Simulation summary

Calculations on FeRh2S4 in Fd-3m with DFT-PBEsol yield an atomic volume of 15.4 Å^3/atom.
With LDA+U, we obtain for NbVO4 in Pmc21 a total magnetic moment per atom of 0.33 μ_B/atom.
Calculations on K2MnHgCl6 in P-1 with DFT-PBEsol (remark: not the ground state) yield an atomic volume of 25.4 Å^3/atom.
Calculations on Ta2NbHfO8 in Pmmm with SevenNet-0 (machine-learned potential) yield a Debye characteristic temperature from elastic data of 376.6 K.
With hybrid DFT (HSE06), we obtain for the (010) surface of Ag2Cr2SiS6 in C2/m (10.2 Å film) (remark: not the ground state) a largest local magnetic moment (spin contribution) of 3.116 μB.
Calculations on a (110) slab of Ti4FePd3 in P4/mmm (6.0 Å thick film) with DFT (r2SCAN) yield an electron work function of 4.12 eV.
Calculations on CoAuSn4 in R-3m with SevenNet-0 (machine-learned potential) yield an elastic constant C44 of 18.68 GPa, a Poisson's ratio ν_H in the Hill approximation of 0.408, a longitudinal wave velocity of the polycrystalline aggregate of 3.206 km s⁻¹, a transverse elastic wave velocity in the polycrystal of 1.263 km s⁻¹ and a Debye characteristic temperature from elastic data of 150.1 K.
Calculations on a (101) slab of La4RhPd in P4/mcc (7.1 Å thick film) with r2SCAN+SOC yield a N(E) within ~0.2 eV of E_F of 1.139 states/eV per atom.
Calculations on Pt8Te in I4/mmm with mBEEF yield a N(E) within ~0.2 eV of E_F of 0.919 states/eV per atom.
With DFT-PBEsol, we obtain for Fe substituting for Cr in BaCrS2 in P4/nmm (1 in 8) a total spin magnetic moment of the cell of 0.000 μB and a largest local magnetic moment (spin contribution) of 3.119 μB.
With hybrid DFT (HSE06), we obtain for a (001) slab of ferropseudobrookite (FeTi2O5) (15.0 Å thick film) an electron affinity of 2.96 eV.
Calculations on a neutral Sc antisite on the Ge site in Sc4InGeC2 in P-6m2 (supercell size: 32 atoms) with r2SCAN+SOC yield a N(E) within ~0.4 eV of E_F of 0.469 states/eV per atom.
Calculations on a neutral vacant Ba site in BaRhCu2 in R3m (supercell size: 32 atoms) with DFT-PBEsol (remark: doubtful: the average over energy may be far from the value at the Fermi level itself, and can even change the other way) yield a N(E) within ~0.4 eV of E_F of 0.562 states/eV per atom.
Calculations on a 2D form of VPtSSe3 in Cm (2-layer stack) with r2SCAN+D3(BJ) (remark: doubtful) yield an ionization potential (IP) of 5.29 eV.
With r2SCAN+SOC, we obtain for a (11-20) slab of ordered ScTe0.5Se0.5 in P-6m2 (9.7 Å thick film) an electron work function of 3.30 eV.
Calculations on GdAl3C3 in P63/mmc with DFT (r2SCAN) yield a N(E) within ~0.4 eV of E_F of 0.038 states/eV per atom, a spin polarization near E_F of 70.98 % and a largest local magnetic moment (spin contribution) of 6.780 μB.
With BLYP+U, we obtain for Cu2ZnBr4 in P-42m a harmonic mean of the directional hole effective masses of 1.084 m_e.
With SevenNet-0 (machine-learned potential), we obtain for Ti5Ru in P4/mmm (remark: doubtful: it relaxed to a cell whose proportions differ from the given one's by over 8%) a lowest zone-centre optic mode frequency (negative when imaginary) of 61.23 cm⁻¹.
Calculations on MgAg6Al in P4/mmm with r2SCAN+rVV10 yield a N(E) within ~0.4 eV of E_F of 0.268 states/eV per atom.
With mBEEF, we obtain for the (100) surface of Au4AgSn in C2/m (9.6 Å film) an electron work function of 4.97 eV.
With MEAM (force field), we obtain for a (001) slab of PdNi in C2/m (8.6 Å thick film) a γ_surf of 1.78 J/m2.
Calculations on a (110) slab of Ga-III (18.0 Å thick film) with DFT (r2SCAN) yield a N(E) within ~0.2 eV of E_F of 0.374 states/eV per atom.
Calculations on Zr4N3 in R3m with DFT (r2SCAN) yield a N(E) within ~0.4 eV of E_F of 0.448 states/eV per atom.
Calculations on AlGa3Se3S2 in Cm with DFT-PBEsol yield a N(E) within ~0.4 eV of E_F of 0.208 states/eV per atom and a mixing energy relative to Al4Se3S2 and Ga4Se3S2 in the C2/m structure of -29.65 meV atom⁻¹.